Simulation summary

formula & case & functional & remark & intrinsic coercive field from the path's steepest slope (forward) [MV/cm] & intrinsic coercive field from the path's steepest slope (backward) [MV/cm] \\
\hline
ZrO2 (Pca2₁) & (101) film, +3% biaxial strain, homogeneous switching via Pbcm with O crossing the cation planes & r2SCAN+rVV10 & this method missed its lab check; real films switch at far lower fields & 16.4 & 16.5 \\
Pca2₁ ZrO2 with 6.25% Lu on cation sites, compensated by vacancies on 1.56% of O sites & film orientation (111), biaxial strain +2%, one Zr30Lu2O63 SQS, switching path: uniform, via tetragonal & PBEsol & the same calculation in r2SCAN+rVV10 missed its lab check; the tetragonal structure is distorted; real films switch at far lower fields & 6.1 & 4.9 \\
polar orthorhombic (Pca21) ZrO2 with Ga on 6.25% of the cation sites and compensating vacancies on 1.56% of the O sites & (001) film at 0% biaxial strain, one quasi-random Zr30Ga2O63 cell, uniform polarization reversal with the polar and spacer layers swapping roles & LDA & the same calculation in r2SCAN+rVV10 missed its lab check; real films switch at far lower fields & 6.4 & 4.5 \\
wurtzite-type GaN with dysprosium substituted on 4.17% of the cation sites & 0 GPa, one Ga46Dy2N48 quasirandom supercell, spatially uniform +P to −P switching through P6_3/mmc & r2SCAN & the same calculation in r2SCAN+rVV10 missed its lab check; real films switch at far lower fields & 37.5 & 37.5 \\
polar orthorhombic (Pca21) ZrO2 with Zn on 3.12% of the cation sites and compensating vacancies on 1.56% of the O sites & (001) film at 0% biaxial strain, one quasi-random Zr31ZnO63 cell, uniform polarization reversal with oxygen crossing the cation planes, through Pbcm & r2SCAN & the same calculation in r2SCAN+rVV10 missed its lab check; real films switch at far lower fields & 14.4 & 14.3 \\
polar orthorhombic (Pca21) HfO2 with In on 6.25% of the cation sites and compensating vacancies on 1.56% of the O sites & (001) film at +2% biaxial strain, one quasi-random Hf30In2O63 cell, uniform polarization reversal with the polar and spacer layers swapping roles & PBEsol & the same calculation in r2SCAN+rVV10 missed its lab check; real films switch at far lower fields & 31.4 & 37.6 \\
wurtzite Al0.75Sc0.25N doped with O (6.25% of anion sites), charge-compensated by cation vacancies (2.08% of cation sites) & (0001) film with ε_xx = ε_yy = +1% in the film plane, one Al35Sc12N45O3 SQS supercell, all dipoles reversed together via the layered hexagonal structure & r2SCAN+rVV10 & this method missed its lab check; real films switch at far lower fields & 23.8 & 22.2 \\
Pca2₁ Hf0.5Zr0.5O2 with 6.25% Lu on cation sites, compensated by vacancies on 1.56% of O sites & (111) film with ε_xx = ε_yy = 0% in the film plane, one Hf15Zr15Lu2O63 SQS supercell, homogeneous reversal via space group Pbcm, O atoms traversing the cation planes & r2SCAN & the same calculation in r2SCAN+rVV10 missed its lab check; real films switch at far lower fields & 18.5 & 17.5 \\
polar o-HfO2 co-doped with cation-site Al (3.12%) and anion-site H (1.56%) & zero pressure, single Hf31AlO63H SQS realization, uniform (no nucleation or domain walls) switching via Pbcm with through-plane O displacement past the cations & PBEsol & the same calculation in r2SCAN+rVV10 missed its lab check; real films switch at far lower fields & 19.1 & 16.2 \\
polar orthorhombic (Pca21) Hf0.5Zr0.5O2 with Sn on 6.25% of the cation sites & (111) film at +2% biaxial strain, one quasi-random Hf15Zr15Sn2O64 cell, uniform polarization reversal with the polar and spacer layers swapping roles & LDA & the same calculation in r2SCAN+rVV10 missed its lab check; another path to the same state is lower; real films switch at far lower fields & 15.5 & 15.6 \\
polar o-Hf0.5Zr0.5O2 co-doped with cation-site La (6.25%) and anion-site Cl (3.12%) & zero pressure, single Hf15Zr15La2O62Cl2 SQS realization, uniform (no nucleation or domain walls) switching via Pbcm with through-plane O displacement past the cations & LDA & the same calculation in r2SCAN+rVV10 missed its lab check; real films switch at far lower fields & 14.8 & 13.6 \\